First-principles data

compound; symmetry; functional; result
CaCdB₂O₅; No. 1; HSE06; computed least direct gap 4.92 eV
KMnRhS₃; No. 160; r2SCAN; "largest atomic moment 4.03 μB; magnetisation 0.00 T; lead of parallel spins over the best other order -160.7 meV per magnetic atom"
CsKSrI₄; No. 74; r2SCAN; net magnetic moment 0.00 μB/atom
LiFe3O4; C2/m; r2SCAN+U; "largest atomic moment 3.98 μB; magnetisation 0.00 T; lead of parallel spins over the best other order -27 meV per magnetic atom"